DFT results

formula	case	functional	remark	thermochemical threshold energy at 0 K [eV]
neutral loss of OH on electron ionization of gaseous InH(OH) (products: InH⁺ + OH + 2 e⁻)	-	CCSD(T)//ωB97X-D3(BJ)	not checked against measurements	10.43
gas-phase dissociative ionization e⁻ + SiMe2(OSiH3) → SiMe2 + SiH3O⁺ (rearranged) + 2 e⁻	-	r2SCAN-D4//ωB97X-D3(BJ)	not checked against measurements	11.06
gas-phase dissociative electron attachment e⁻ + Ru(iPrCp)2 → Ru(iPrCp) + iPrCp⁻	-	r2SCAN-D4//ωB97X-D3(BJ)	not checked against measurements	4.25
the gas-phase dissociative electron attachment e⁻ + RhCp(thf) → Rh(thf)⁻ (as loosely held pieces) + Cp	thf: tetrahydrofuran	r2SCAN-D4//ωB97X-D3(BJ)	not checked against measurements	2.71